Calculated properties

crystal & space group & system & theory & remark & result \\
\hline
Li2AgAsS4 & I-42m & (100) surface, 8.3 Å film & DFT-r2SCAN & - & surface energy σ 0.54 J m⁻² \\
SrMg$_4$Ge$_3$ & No. 123 & - & TM & doubtful: the cell isn't fully relaxed & atomic volume 22.1 Å3/atom \\
wurtzite-derived Mg$_2$SbN$_3$(110) surface & - & thickness t = 10.2 Å & DFT-r2SCAN & - & E$_{vac}$ − E$_{VBM}$ 5.62 eV \\
RuFeIrSi(110) surface & No. 216 & thickness t = 4.2 Å & DFT-HSE06 & - & magnetization M 1.28 μ_B/atom \\